Simulation summary

crystal; space group; system; method; remark; result
V6Pt7; R-3m; -; PBEsol; doubtful: the cell is unstable against strain in DFT; "C11 423.1 GPa; C12 153.5 GPa; C13 120.4 GPa; C33 392.9 GPa; C44 -60.74 GPa"
ordered NbMo0.5W0.5Se4; Pm, #6; +2% (001) biaxial strain; rSCAN; doubtful: the cells may differ in a second way, such as a distortion that only some of them made, so their differences needn't come from the stated change; N(E) within ~0.4 eV of E_F 0.404 states/eV per atom
PrBiSe3; Cmcm, #63; -; HSE06; -; net spin moment 0.40 μB/atom
Lu2Os2O7; Fd-3m; -; LDA; -; calculated band gap E_g 0.00 eV
La3Ni2S6; I4/mmm, #139; +2.4% (001) biaxial strain; PET-OMat-S (machine-learned potential); -; "E_strain 11.69 meV/atom; average of the two in-plane principal stresses (tension taken as positive) 3.476 GPa"
orthorhombic Ti3Sn; -; shear strain of +2.25% between the [100] and [010] directions; r²SCAN; -; "average nearest-neighbor distance 2.816 Å; min. Sn–1NN distance 2.861 Å; longest Sn–neighbour distance in the first coordination sphere 3.084 Å"
RuCo3Ni; R3m, #160; -; r²SCAN; doubtful: it includes the strain energy of another functional's geometry; ΔH_f 0.12 eV atom⁻¹
ordered SnS0.5Se1.25Te0.25; P3m1, #156; -; LDA; -; ΔH_f -0.33 eV atom⁻¹
ZrCuAl; Imma; +1.5% uniaxial strain along [010]; PBEsol; -; mean atomic volume 16.0 Å³ per atom
ThBi; P6_3/mmc, #194; -; LDA; -; calculated band gap E_g 0.00 eV
B2 IrAl; Pm-3m; +0.75% uniaxial strain along [001]; PBEsol; doubtful: the average over energy may be far from the value at the Fermi level itself, and can even change the other way; N(E) within ~0.2 eV of E_F 0.332 states/eV per atom
SnPb4S2Te3; I4mm, #107; -0.8% (001) biaxial strain; PET-OMAD-S (machine-learned potential); -; mean atomic volume 29.6 Å³ per atom